DFT results

amorphous HfO2 with 6.7 OH/nm², reaction O-H* + HfCp2Me2 → O-Hf(C5H5)2Me* + CH4 (HfCp2Me2 = bis(cyclopentadienyl)dimethylhafnium), surface cell area 1.19 nm², p = 10 Pa by transition-state theory on ωB97M-V//r2SCAN+rVV10 (remark: r2SCAN+rVV10 missed its lab check on sticking probabilities; one patch of a glass that a learned potential made) → log10 of the net turnover frequency in s⁻¹ at 150 °C, neglecting competing reactions 0.3, log10 of the net turnover frequency in s⁻¹ at 250 °C, neglecting competing reactions 0.4, log10 of the net turnover frequency in s⁻¹ at 350 °C, neglecting competing reactions -0.1, log10 of the net turnover frequency in s⁻¹ at 450 °C, neglecting competing reactions -0.4
anatase-phase TiO2(101) slab, bare at the start, after O → 2 Cl replacement at 7.8 O sites per nm², simulation cell with a 1.16 nm² cross-section parallel to the surface by r2SCAN+rVV10 (remark: a rebuilt layer, which a real surface needn't reach) → mean QTAIM (Bader) atomic charge of added Cl bonded to 1 Ti -0.47 e, d(Cl-Ti), mean for added Cl bonded to 1 Ti 2.190 angstrom
first transition state in the aqueous cleavage of the Ti-N bond of Ti(NH2)3-NHTi(NH2)3 (a cluster model of a nitrogen-rich nitride of Ti) by HF with H3O⁺, 3 further explicit waters, etchant at 1 mol/L, its parts already together, a path on which the metal first binds the new group; at this point: Ti-F forms by ωB97M-V/SMD//B3LYP-D4 → bond order (Wiberg) of the Ti–N linkage to the departing fragment 0.52, IAO-derived charge of the titanium center 1.42 e, leaving-nitrogen IAO charge -0.94 e, Wiberg bond order (WBO) of the forming titanium–fluorine bond 0.04
(100) silicon substrate, originally bare with buckled dimers in a p(2×2) pattern, that has taken up 0.8 × 10¹⁴ HCl/cm², recoil ejection of SiCl from the surface, 9.184 eV of recoil energy imparted along the outward normal to the entire SiCl moiety, attached via 3 Si–Si bonds with its Si lying 1.94 Å beneath the topmost atom, 1.18 nm² simulation cell, 0 K, single run by r2SCAN molecular dynamics → SiCl kinetic energy perpendicular to the surface at 126.62 fs 0.57 eV, SiCl kinetic energy perpendicular to the surface at 170.62 fs 0.29 eV, SiCl kinetic energy perpendicular to the surface at 234.42 fs 0.14 eV
CH2CHCH2 on IrAl(110) with mixed Al/Ir termination, 1.02 nm² of surface per periodic cell by r2SCAN+rVV10//rev-vdW-DF2 (remark: not checked against measurements) → mean energy of formation per adsorbate from CH4(g) and H2(g) at 1.0 per nm² 2.10 eV, mean energy of formation per adsorbate from CH4(g) and H2(g) at 2.0 per nm² 2.05 eV, mean energy of formation per adsorbate from CH4(g) and H2(g) at 2.9 per nm² 2.14 eV, mean energy of formation per adsorbate from CH4(g) and H2(g) at 3.9 per nm² 2.17 eV, mean energy of formation per adsorbate from CH4(g) and H2(g) at 4.9 per nm² 2.63 eV, mean energy of formation per adsorbate from CH4(g) and H2(g) at 7.8 per nm² 3.65 eV
CHCHCHCO(a) → CHCHCHC(a) + O(a) on the Cu(111) facet by harmonic transition-state theory on r2SCAN+rVV10//rev-vdW-DF2 (remark: the same calculation in rev-vdW-DF2 missed its lab check on barriers) → log10 k_fwd (s⁻¹) at 200 °C -2.4, log10 k_fwd (s⁻¹) at 300 °C 0.2, log10 k_fwd (s⁻¹) at 400 °C 2.1, log10 of the reverse reaction rate per site in s⁻¹ at unit coverages and 300 °C 5.2
tungsten (Im-3m, #229), freestanding 1.28-nm-diameter nanowire oriented along the [110] direction, periodic cell of 36 atoms, current parallel to the wire, at 300 K by PBEsol on rescaled r2SCAN geometries (remark: not checked against measurements; the k-mesh may miscount a channel) → ballistic conductance 8.39 G₀, area-normalized ballistic conductance 0.512 ×10¹⁵ S/m², ballistic conductance per unit area relative to bulk 0.565, bulk-normalized conductivity (CRTA, same τ as bulk) 0.136, majority-spin fraction of the ballistic conductance 48 %
near-interface oxygen vacancy in a-SiO2/a-InGaZnO4, 1.6 Å into the amorphous SiO2 from interface 1, total charge +1, reaction: H in the O vacancy → the vacancy + H on a nearby anion by DFT-HSE06 (remark: one path at one site in one model; may include a change elsewhere in the stack; not checked against measurements) → barrier for the forward reaction 2.04 eV, reverse barrier 2.32 eV, total-energy change from initial to final state -0.28 eV